First-principles data

Compound  Space group  Method  Result
CsAuSe3  #15  r²SCAN+rVV10  average on-site force constant of Cs 25 N/m; average on-site force constant of Au 119 N/m; average on-site force constant of Se 110 N/m
cubic K2LiAlF6  #225  r2SCAN meta-GGA  average on-site force constant of K 61 N/m; average on-site force constant of Li 36 N/m; average on-site force constant of Al 390 N/m; average on-site force constant of F 122 N/m
MgCuAs  #129  r2SCAN meta-GGA  average on-site force constant of Mg 65 N/m; average on-site force constant of Cu 51 N/m; average on-site force constant of As 116 N/m
Ga4Cr2O9  #165  r²SCAN+U  average on-site force constant of Ga 273 N/m; average on-site force constant of Cr 381 N/m; average on-site force constant of O 245 N/m
ordered W0.5Mo0.5O2  #65  r²SCAN+U  average on-site force constant of W 490 N/m; average on-site force constant of Mo 374 N/m; average on-site force constant of O 236 N/m
cobaltite (CoAsS)  -  r2SCAN meta-GGA  average on-site force constant of Co 254 N/m; average on-site force constant of As 221 N/m; average on-site force constant of S 217 N/m
Mg2FeIrO6  #146  r²SCAN+U  average on-site force constant of Mg 165 N/m; average on-site force constant of Fe 211 N/m; average on-site force constant of Ir 646 N/m; average on-site force constant of O 208 N/m
Sr2CeIrO6  P21/c  r2SCAN meta-GGA  average on-site force constant of Sr 87 N/m; average on-site force constant of Ce 294 N/m; average on-site force constant of Ir 588 N/m; average on-site force constant of O 150 N/m
Sr2Ta2O7  #12  r2SCAN meta-GGA  average on-site force constant of Sr 139 N/m; average on-site force constant of Ta 717 N/m; average on-site force constant of O 232 N/m
CaV2O6  C2/m  r2SCAN meta-GGA  average on-site force constant of Ca 125 N/m; average on-site force constant of V 602 N/m; average on-site force constant of O 246 N/m
Ca4Mn2O7  #64  r²SCAN+U  average on-site force constant of Ca 128 N/m; average on-site force constant of Mn 378 N/m; average on-site force constant of O 175 N/m
Y2O2(CO3)  #63  r2SCAN meta-GGA  average on-site force constant of Y 219 N/m; average on-site force constant of C 914 N/m; average on-site force constant of O 312 N/m
CsPb  #142  r2SCAN meta-GGA  average on-site force constant of Cs 17 N/m; average on-site force constant of Pb 62 N/m
SrCu2Sb2  #129  r2SCAN meta-GGA  average on-site force constant of Sr 53 N/m; average on-site force constant of Cu 55 N/m; average on-site force constant of Sb 107 N/m
K2PtCl4  #123  r²SCAN+rVV10  average on-site force constant of K 33 N/m; average on-site force constant of Pt 263 N/m; average on-site force constant of Cl 91 N/m
α-Sr2GeN2  -  r2SCAN meta-GGA  average on-site force constant of Sr 106 N/m; average on-site force constant of Ge 228 N/m; average on-site force constant of N 150 N/m
ordered Sn0.25Ge0.25Si0.5  #122  r2SCAN meta-GGA  average on-site force constant of Sn 172 N/m; average on-site force constant of Ge 188 N/m; average on-site force constant of Si 184 N/m
Ba4Ir3TaO12  #166  r2SCAN meta-GGA  average on-site force constant of Ba 89 N/m; average on-site force constant of Ir 623 N/m; average on-site force constant of Ta 456 N/m; average on-site force constant of O 201 N/m
Fe2GeS4  Pnma  r2SCAN meta-GGA  average on-site force constant of Fe 75 N/m; average on-site force constant of Ge 244 N/m; average on-site force constant of S 132 N/m
CaNiGe2  #63  r2SCAN meta-GGA  average on-site force constant of Ca 71 N/m; average on-site force constant of Ni 131 N/m; average on-site force constant of Ge 121 N/m
Sb2O(SO4)2  #92  r2SCAN meta-GGA  average on-site force constant of Sb 248 N/m; average on-site force constant of S 1186 N/m; average on-site force constant of O 331 N/m
Sr2PtH6  #64  r2SCAN meta-GGA  average on-site force constant of Sr 85 N/m; average on-site force constant of Pt 299 N/m; average on-site force constant of H 71 N/m
Au7P10I  P-31m  r2SCAN meta-GGA  average on-site force constant of Au 104 N/m; average on-site force constant of P 240 N/m; average on-site force constant of I 32 N/m
La(SeO3)F  #11  r2SCAN meta-GGA  average on-site force constant of La 201 N/m; average on-site force constant of Se 559 N/m; average on-site force constant of O 216 N/m; average on-site force constant of F 64 N/m
Au2O(SeO3)2  #32  r²SCAN+rVV10  average on-site force constant of Au 459 N/m; average on-site force constant of Se 478 N/m; average on-site force constant of O 246 N/m
GeAsSe  C2/m  r²SCAN+rVV10  average on-site force constant of Ge 193 N/m; average on-site force constant of As 141 N/m; average on-site force constant of Se 122 N/m
Gd3RuO7  Cmc21  r2SCAN meta-GGA  average on-site force constant of Gd 201 N/m; average on-site force constant of Ru 547 N/m; average on-site force constant of O 179 N/m
MnCr2SnO6  R3  r²SCAN+U  average on-site force constant of Mn 145 N/m; average on-site force constant of Cr 340 N/m; average on-site force constant of Sn 416 N/m; average on-site force constant of O 220 N/m
InSb2Se3  P-3m1  r²SCAN+rVV10  average on-site force constant of In 95 N/m; average on-site force constant of Sb 98 N/m; average on-site force constant of Se 79 N/m
BaPo  Fm-3m  r²SCAN+rVV10  average on-site force constant of Ba 54 N/m; average on-site force constant of Po 51 N/m
Rb2LiAsO4  #36  r2SCAN meta-GGA  average on-site force constant of Rb 38 N/m; average on-site force constant of Li 84 N/m; average on-site force constant of As 805 N/m; average on-site force constant of O 233 N/m
ilmenite-type NiMnO3  #148  r²SCAN+U  average on-site force constant of Ni 206 N/m; average on-site force constant of Mn 469 N/m; average on-site force constant of O 248 N/m